{"compound": "W5Ge3", "space_group": "No. 193", "system": "(0001) biaxial strain, ε = +0.75%", "method": "rev-vdW-DF2", "near-Fermi-level density of states (DOS, window half-width ≈ 0.4 eV) [states/eV per atom]": 0.694}
{"compound": "Ru2Co3Si10", "space_group": "I4/mmm", "method": "DFT-PBE", "near-Fermi-level density of states (DOS, window half-width ≈ 0.4 eV) [states/eV per atom]": 0.436}
{"compound": "PdMn", "space_group": "No. 123", "method": "DFT-PBE", "near-Fermi-level density of states (DOS, window half-width ≈ 0.4 eV) [states/eV per atom]": 0.504, "highest spin magnetic moment among all atomic sites [μB]": 3.669, "experimental value": "PdMn (CuAuI type, P4/mmm): ordered moment = 4.4 μB (for Mn, 298 K, neutron diffraction)"}
{"compound": "ZrNb7N8", "space_group": "No. 12", "system": "(010) biaxial strain, ε = +1%", "method": "DFT-PBE", "near-Fermi-level density of states (DOS, window half-width ≈ 0.4 eV) [states/eV per atom]": 0.384, "strain energy Es [meV per atom]": 3.212, "average in-plane stress (tensile positive) [GPa]": 4.707}
{"compound": "HfV2C3", "space_group": "No. 12", "method": "DFT-PBE", "near-Fermi-level density of states (DOS, window half-width ≈ 0.4 eV) [states/eV per atom]": 0.469}
{"compound": "Si8C7Ge", "space_group": "No. 6", "system": "+0.75% [001] uniaxial strain", "method": "DFT-r2SCAN", "near-Fermi-level density of states (DOS, window half-width ≈ 0.4 eV) [states/eV per atom]": 0.074}
{"compound": "Fe2AlO4 spinel", "method": "DFT-PBE", "near-Fermi-level density of states (DOS, window half-width ≈ 0.4 eV) [states/eV per atom]": 0.427, "spin polarization P close to the Fermi level [%]": -80.28, "highest spin magnetic moment among all atomic sites [μB]": 3.836}
{"compound": "Pb2SnNb3O9", "space_group": "No. 164", "system": "(0001) biaxial strain, ε = +1.6%", "method": "optB88-vdW", "near-Fermi-level density of states (DOS, window half-width ≈ 0.4 eV) [states/eV per atom]": 0.354}
{"compound": "Co4GaGe3", "space_group": "No. 26", "system": "under 3 GPa pressure", "method": "DFT-PBE", "near-Fermi-level density of states (DOS, window half-width ≈ 0.4 eV) [states/eV per atom]": 0.814}
{"compound": "Ta2NbCo9", "space_group": "No. 160", "method": "DFT-PBEsol", "near-Fermi-level density of states (DOS, window half-width ≈ 0.4 eV) [states/eV per atom]": 1.079}
{"compound": "TaCrAl10", "space_group": "No. 149", "method": "DFT-PBEsol", "remark": "doubtful", "near-Fermi-level density of states (DOS, window half-width ≈ 0.4 eV) [states/eV per atom]": 0.358}
{"compound": "MnPd2", "space_group": "Pnma", "method": "DFT-PBE", "near-Fermi-level density of states (DOS, window half-width ≈ 0.4 eV) [states/eV per atom]": 0.535, "highest spin magnetic moment among all atomic sites [μB]": 3.690, "experimental value": "ordered moment = 4 μB (orthorhombic, powder, for Mn, sample with 32 at% Mn, neutron diffraction)"}